Ni2InSn in Pmm2 by r²SCAN => elastic constant C44 42.9 GPa, elastic constant C55 52.0 GPa, elastic constant C66 52.1 GPa
Co3Se4V in R3m by r²SCAN => elastic constant C11 70.0 GPa, elastic constant C12 26.9 GPa, elastic constant C13 21.7 GPa, elastic constant C33 61.5 GPa, elastic constant C44 24.3 GPa, elastic constant C14 2.2 GPa
Ca5N6Si2 in C2/c by r²SCAN => elastic constant C11 196 GPa, elastic constant C12 86.7 GPa, elastic constant C13 42.9 GPa, elastic constant C22 131 GPa, elastic constant C23 82.9 GPa, elastic constant C33 206 GPa
AlLa3O in Pm-3m by r2SCAN+rVV10 => elastic constant C11 138 GPa, elastic constant C12 40.5 GPa, elastic constant C44 38.4 GPa
Hf2S6Ti in C2/m by r2SCAN+rVV10 => elastic constant C46 22.6 GPa
Cu3Mn2Pt4 in C2/m by r²SCAN => elastic constant C46 4.3 GPa
Cu3SrZn2 in Cmcm by r²SCAN => elastic constant C11 107 GPa, elastic constant C12 45.1 GPa, elastic constant C13 43.3 GPa, elastic constant C22 113 GPa, elastic constant C23 69.2 GPa, elastic constant C33 116 GPa
Mn3PdPt12 in P4/mmm by r²SCAN => elastic constant C11 312 GPa, elastic constant C12 194 GPa, elastic constant C13 189 GPa, elastic constant C33 317 GPa, elastic constant C44 106 GPa, elastic constant C66 112 GPa
BeSe in P6_3/mmc by r²SCAN => elastic constant C11 151 GPa, elastic constant C12 86.3 GPa, elastic constant C13 40.5 GPa, elastic constant C33 196 GPa, elastic constant C44 5.8 GPa
AgF12Ta2 in P-1 by r2SCAN+rVV10 => elastic constant C45 -2.1 GPa, elastic constant C46 -0.9 GPa, elastic constant C56 -3.0 GPa
LiLa2ReO6 in P21/c by r²SCAN => elastic constant C46 0.9 GPa
CaZn(SO4)2 in C2/m by r²SCAN => elastic constant C46 0.0 GPa
PbS2 in I4/mcm by r²SCAN => elastic constant C11 82.4 GPa, elastic constant C12 59.7 GPa, elastic constant C13 37.5 GPa, elastic constant C33 86.3 GPa, elastic constant C44 26.1 GPa, elastic constant C66 43.0 GPa
ordered Ta0.5Nb0.5Pt in Cmmm by r²SCAN => elastic constant C44 161 GPa, elastic constant C55 54.9 GPa, elastic constant C66 161 GPa
IrPd3B2 in C2/m by r²SCAN => elastic constant C46 -29.6 GPa
NaO3P in P-1 by r²SCAN => elastic constant C44 19.9 GPa, elastic constant C55 29.2 GPa, elastic constant C66 22.8 GPa, elastic constant C14 -3.0 GPa, elastic constant C15 6.4 GPa, elastic constant C16 0.9 GPa